Calculated properties

ordered Hg0.75Zn0.25S [P-43m] (ordered variant in P-42m) was studied in BEEF-vdW (remark: doubtful: it includes the strain energy of another functional's geometry), where its configurational energy (P-43m ordering taken as zero) equals -0.050 meV atom⁻¹.